First-principles data

With DFT-HSE06, we obtain for orthorhombic TiY$_{2}$O$_{5}$ a theoretical energy band gap of 5.2 eV.
Calculations on HgLi$_{2}$SiTe$_{4}$ (I-42m, tetragonal) with DD-r2SCANH with spin-orbit coupling yield a theoretical energy band gap of 1.5 eV.
Calculations on Ru$_{2}$SeS$_{3}$ (R-3, rhombohedral) with DFT-HSE06 yield a theoretical energy band gap of 1.4 eV.
Calculations on Cu2MgIn2S5 (Cm) with DD-RSH-CAM with spin-orbit coupling yield a theoretical energy band gap of 1.9 eV.